Compound & System & Theory & Remark & Electron affinity (EA) [eV] \\
\hline
Ga2Mg2S5 & atomically thin sheet, bilayer, 0° twist, S atop Ga & r2SCAN+D3(BJ) & - & 3.83 \\
gallium monoselenide (GaSe) & atomically thin sheet, parallel bilayer, Se-on-Se stacking & MVS & - & 3.34 \\
HfSSe & atomically thin sheet, bilayer, 0° twist, Se atop S & rev-vdW-DF2 & doubtful & 5.19 \\
SnAt2 & atomically thin sheet, parallel bilayer, At-on-At stacking & rVV10 & - & 4.14 \\